DFT results

compound, symmetry, case, theory, largest displacement of a host atom [angstrom]
cubic Laves phase SrPd2, -, "neutral N_i center, 24-atom host supercell", DFT (PBE), 0.314
WMoSe2Te2, P3m1, "neutral Mo interstitial, 24-atom cell", rev-vdW-DF2, 0.213